Simulation summary

CuAuSn8 in C222, #21; PET-OMAD-S (machine-learned potential); formation energy per atom: -0.06 eV atom⁻¹
ScAu3O6 in P-1, #2, point defect Zn(Au) (site 1 of 3), substitution level 1/9; hybrid DFT (HSE06); calculated largest energy gap near the Fermi level: 2.272 eV; calculated highest occupied to lowest unoccupied eigenvalue gap: 0.000 eV